Calculated properties

Ba1 Cu2 Sb2 Se6 (P1̄) by DFT (PBEsol) (remark: doubtful) -> reciprocal of the direction-averaged inverse hole effective mass 0.958 m_0